Calculated properties

PBEsol with a finer k-mesh on r2SCAN+rVV10 geometries predicts that a wurtzite-phase Al$_{0.67}$Sc$_{0.33}$N(0001) layer between two aluminum (111) contacts held at the same potential (8 cation planes thick, ordered alloy with zigzag chains of the rarer cation, fcc Al strained to fit the film, abrupt single-domain model, with 2/3 N added for each outermost cation at its top interface, at the top electrode) (remark: the same calculation in r2SCAN+rVV10 missed its lab check; an electrode reconstructed; includes any change in the interface's bonding) has an electron barrier change ΔΦ$_n$ upon polarization switching (away from the electrode minus toward it) of -0.01 eV.
HSE06 predicts that self-trapped holes (peroxide, charge state +2) in amorphous In-Zn-O (In:Zn = 5:1) (on atoms within a few Å of an O site at the top of the valence band, originally bonded to Zn at 1.94 Å, In at 2.08 Å, In at 2.11 Å, Zn at 2.18 Å, Fermi level at the conduction band minimum, against the perfect film) (remark: a learned potential made the glass; not checked against measurements, and a related check on crystals missed; one site in one model) has an E$_{form}$, charge state +2 of 1.88 eV.
r2SCAN+rVV10 gives Ca/Si co-substituted wurtzite Al$_{0.75}$Sc$_{0.25}$N with cation-site fractions of 2.08% Ca and 2.08% Si (fully relaxed Al$_{34}$Sc$_{12}$SiCaN$_{48}$ supercell, one special quasi-random structure) a c-axis longitudinal speed of sound under open-circuit conditions of 9.37 km s⁻¹.
PBEsol predicts that polar orthorhombic (Pca21) ZrO$_2$ with Ba on 6.25% of the cation sites and compensating vacancies on 3.12% of the O sites (fully relaxed Zr$_{30}$Ba$_2$O$_{62}$ supercell, one special quasi-random structure) has a one third of the trace of the static dielectric tensor at fixed strain of 27.4, an ε$_{11}$^S (static, a = long axis) of 24.3, a b-axis static k value at fixed strain of 27.7 and a κ along the polar axis c (static, fixed strain) of 30.3.
rev-vdW-DF2 predicts that the SiH$_2$Cl$_2$ adsorbate on a Ni/Si-terminated NiSi(010) slab (bulk axes b < a < c) (remark: this method missed its lab check) has a binding energy to the surface (negative if bound) of -0.96 eV and an energy of formation from HCl(g), SiH$_4$(g) and H$_2$(g) of -2.55 eV.
optB88-vdW//rev-vdW-DF2 predicts that an adlayer of CH3C on Rh(211) (1.07 nm² cell) has a ΔE$_f$ per adsorbate at 9.4 nm^-2 vs. CH$_4$(g) and H$_2$(g), mean of 1.50 eV and a ΔE$_f$ per adsorbate at 11.2 nm^-2 vs. CH$_4$(g) and H$_2$(g), mean of 1.83 eV.
RPBE ΔSCF on r2SCAN+rVV10 geometries predicts that a surface Co atom (bonded to 7 Si, and to Cl of the adsorbate; 0.5 Å below the adsorbate-free surface's top heavy atom) beside reacted ZrCl4 (split into Cl3Zr (on Co and Si) and Cl (on Co and Si)) on Si-terminated bare CoSi$_2$(111) surface (outermost trilayer Si-Co-Si) (coverage = 0.91/nm2) (remark: its lab check passed, but had no case like this; its calibration, in a metal, may not carry over; other products may be lower) has a Co 2p3/2 core-electron binding energy (CEBE) from E$_F$ on a scale anchored to one measured line of 778.33 eV.
transition-state theory on r2SCAN+rVV10 predicts that H2 adsorbed on amorphous Al$_2$O$_3$ (7.2 OH/nm²) after the reaction Mo(C$_6$H$_6$)$_2$ → Mo(C$_6$H$_6$)* + C$_6$H$_6$ (1.11 nm² surface unit cell) (remark: not checked against measurements; one patch of a glass that a learned potential made; the precursor's own reaction is doubtful; the slab has a lower form) has an activation energy of non-dissociative desorption at 250 °C (Arrhenius) of 0.30 eV, a log10 of the prefactor of molecular desorption in s⁻¹ at 250 °C of 15.5, a log10 of the rate constant for non-dissociative desorption in s⁻¹ at 150 °C of 11.9, a log10 of the rate constant for non-dissociative desorption in s⁻¹ at 250 °C of 12.6 and a log10 of the rate constant for non-dissociative desorption in s⁻¹ at 350 °C of 13.1.
LAK + Boltzmann transport with a constant mean free path predicts that Pt$_5$SnP in P4/mmm, no. 123 (r2SCAN-optimized geometry) (remark: the same calculation in r2SCAN missed its lab check; the lattice has imaginary phonons at 295 K in one or more functionals; a component's sign depends on the scattering that is assumed) has an ordinary low-field Hall coefficient R$_H$ for B ∥ a at 295 K (negative for electrons) of -2.42 ×10⁻¹⁰ m³/C, a weak-field ordinary Hall constant at 295 K for a c-axis field (positive if hole-like) of -3.64 ×10⁻¹⁰ m³/C and an orientationally averaged weak-field ordinary Hall coefficient at 295 K of -2.83 ×10⁻¹⁰ m³/C.
ωB97M-V/SMD//B3LYP-D4 with no outer waters predicts that aqueous-phase [Ga(C$_2$F$_3$O$_2$)(H$_2$O)$_5$]2+ (octahedral, singlet, ligand bound by 1 carboxyl O; ligand, in any protonation state: trifluoroacetate) has a HOMO energy level (E$_{HOMO}$) of -11.468 eV, a lowest virtual orbital energy ε$_L$ (possibly a diffuse state) of 0.188 eV, a continuum solvation energy of -1052.6 kJ/mol and a μ about the COM of 27.93 D.
r2SCAN+rVV10//rev-vdW-DF2 predicts that the reaction Ni(iPr-amd)2* → Ni(CH3CH(CH3)NC(CH3)NC(CH3)CH3)(iPr-amd)* + H* on Al/Ni-terminated NiAl(110) (iPr-amd: N,N'-diisopropylacetamidinate) (remark: the same calculation in rev-vdW-DF2 missed its lab check) has a transition-state energy relative to the adsorbed reactant of 1.13 eV and an E$_{TS}$ − E(gas-phase reactant) of -1.10 eV.
LAK on r2SCAN geometries predicts that an O atom (neighbours Ga at 1.85 Å (which has 4 O), Ga at 1.86 Å (3 O), Zn at 2.00 Å (5 O); 3.38 Å from the defect) at an O vacancy (charge +1; the missing O was bonded to 2 Ga and 2 Zn; nearest metals Zn at 1.9 Å, Ga at 2.0 Å, Ga at 2.5 Å, Zn at 2.6 Å and Zn at 3.1 Å) in amorphous gallium zinc oxide with an atomic Ga:Zn ratio of 1:1 (remark: a learned potential made the glass; this form is never the stable one in HSE06) has a spin-up minus spin-down s-electron count in the atomic PAW sphere of 0.003 electrons and a p-projected spin density integrated over the atomic PAW sphere of 0.052 electrons.
LAK on r2SCAN geometries predicts that an O atom (bonded to 3 Ga; 3.64 Å from the defect) at interstitial H (charge -1; as H on metal; nearest metals Ga at 1.7 Å, Ga at 2.0 Å, Ga at 2.5 Å, Zn at 2.9 Å and Ga at 3.1 Å) in amorphous Ga-Zn oxide (Ga:Zn = 5:1) (remark: such values missed their lab check; a learned potential made the glass; usually not the lowest form at this charge) has a ¹⁷O quadrupole coupling constant (C_Q) of 4.22 MHz.
rev-vdW-DF2 predicts that Si$_2$H$_6$ adsorbed at the Ru/Si-terminated (110) face of CsCl-type RuSi (remark: this method missed its lab check; an adsorbate has partly split) has a binding energy to the surface (negative if bound) of -2.84 eV and a formation energy ΔE$_f$ with respect to gaseous SiH$_4$ and H$_2$ of -2.73 eV.
rev-vdW-DF2 gives the O-transfer step from adsorbed HCOOH to the Co(0001) surface, HCOOH* → CHOH* + O* (remark: not checked against measurements) a surface reaction energy ΔE, each adsorbate in its own cell of -0.18 eV.
harmonic transition-state theory on r2SCAN+rVV10//rev-vdW-DF2 predicts that the Cl-transfer step from adsorbed AlH$_2$Cl to the Cu(111) surface, AlH$_2$Cl* → AlH$_2$* + Cl* (remark: the same calculation in rev-vdW-DF2 missed its lab check on barriers) has a log10 k$_f$(200 °C) in s⁻¹ of 7.7, a log10 k$_f$(300 °C) in s⁻¹ of 8.5, a log10 k$_f$(400 °C) in s⁻¹ of 9.2, a common logarithm of the rate constant of the back reaction in s⁻¹ per site, at 300 °C and unit coverages of 11.7 and a log10 of the reaction probability per gas-surface collision at 300 °C of 0.0.
r2SCAN with half a core hole predicts that an O atom (neighbours In at 2.11 Å (which has 6 O), In at 2.17 Å (6 O), In at 2.17 Å (6 O)) in amorphous indium gallium oxide with an atomic In:Ga ratio of 3:1 (pristine, quenched model 4, 1 eV broadening, energies calibrated against the measured ZnO peak) (remark: such values missed their lab check; a learned potential made the glass) has an O K-edge absorption onset at a cross section of 0.25 Mb of 531.36 eV, a center of gravity of the O K-edge absorption from 528 to 548 eV of 538.23 eV, a location of the 1st of 2 maxima in the O K-edge absorption cross-section of 533.3 eV and a hν at the 2nd of 2 O K-edge absorption maxima of 538.2 eV.
rev-vdW-DF2 gives one molybdenum atom on an unsupported, defect-free monolayer of 1H-TaS$_2$ (at its adsorption site) (remark: the same calculation in r2SCAN+rVV10 missed its lab check) an out-of-plane distance from the center plane of the sheet of 2.07 Å.
ωB97M-V/SMD//B3LYP-D4 predicts that the intermediate in the aqueous oxidation of the Si-Si bond of Si(SiH3)2(OH)-SiH3 (a cluster model of silicon) by H2SO5 (3 further explicit waters, etchant at 1 mol/L, its parts already together, multistep oxidation; at this point: adduct) has a Wiberg bond order between the central Si and the leaving Si of 0.92, a q$_{IAO}$(central Si) of 0.61 e and a net atomic charge of the leaving Si from IAO population analysis of 0.35 e.
r2SCAN+rVV10 gives a short-circuited CoAl(110)/wurtzite AlN(0001)/CoAl(110) capacitor (8 cation planes thick, CsCl-type CoAl strained to fit the film, abrupt single-domain model, at the interface that the polarization points away from) (remark: not checked against measurements) an areal number density of film Al to electrode Co contacts of 7.2 per nm², a closest Al(film)···Co(electrode) contact of 2.58 Å, a mean separation of film Al and electrode Co atoms in contact across the interface of 2.66 Å, an areal density of Al(film)–Al(electrode) contacts of 9.6 per nm², a smallest d(Al–Al) between film and electrode of 2.73 Å and an avg. film-to-electrode Al–Al contact length of 2.78 Å.
r2SCAN ΔSCF predicts that an In atom (with a share of the trapped electrons; neighbours O at 2.21, 2.24, 2.30, 2.47 and 2.63 Å; nearest metal Zn at 2.73 Å; 3.31 Å from the defect) at interstitial H (charge -1; as a hydroxyl; nearest metals Ga at 2.3 Å, Ga at 2.8 Å, In at 2.9 Å, Zn at 2.9 Å and In at 3.3 Å) in amorphous In-Ga-Zn-O (In:Ga:Zn = 2:2:1) (remark: not checked against measurements; a learned potential made the glass; metals trap two of the electrons, and in HSE06 such forms are almost never as stable as charge +1; includes a lasting rearrangement of the glass; without the cell's charged background, about 0.2 eV higher per unit of positive charge) has an In 3d XPS binding energy shift vs. the mean over In atoms in the defect-free film of -0.66 eV.
HSE06 on r2SCAN geometries predicts that an O atom (bonded to 2 Ga and 1 Zn at 1.82 to 1.91 Å) in a-InGaZnO$_4$ (undefected host, quenched structure no. 8) (remark: such values missed their lab check; a learned potential made the glass) has a ¹⁷O quadrupole coupling constant (C_Q) of 5.26 MHz.
r2SCAN+rVV10 gives the reaction HfCp(NMe2)3 → C11H22HfN3* + H* (by C-H scission; HfCp(NMe2)3 = (cyclopentadienyl)tris(dimethylamido)hafnium) at a full inhibitor layer of diethyl sulfide (bound by Et2S → C2H5S* + C2H5*; 2.5 per nm²), less one molecule per cell, on bare Ru(0001) surface (1.57 nm² surface unit cell) a Bader partial charge on the reacting Ru atom in the transition-state structure of 0.07 e, a Bader partial charge on the reacting C atom in the transition-state structure of -0.32 e and a Bader partial charge on the reacting H atom in the transition-state structure of -0.01 e.
LAK on r2SCAN geometries predicts that a Zn atom (bonded to 5 O at 1.91 to 2.43 Å) in amorphous In-Ga-Zn-O (In:Ga:Zn = 10:1:1) (undefected host, quenched structure no. 2) (remark: such values missed their lab check; a learned potential made the glass; the sign means little, as η is near 1) has a ⁶⁷Zn quadrupolar coupling constant C_Q of 21.1 MHz.